Simulation summary

Compound, Space group, System, Functional, Zn s-orbital weight at EF in the free-standing layer [%], Zn d-orbital character of the states at EF in the freestanding monolayer [%]
ZnSbO2Br, #99, orbitals: Br O Sb Zn, r²SCAN+D4, 0.0, 1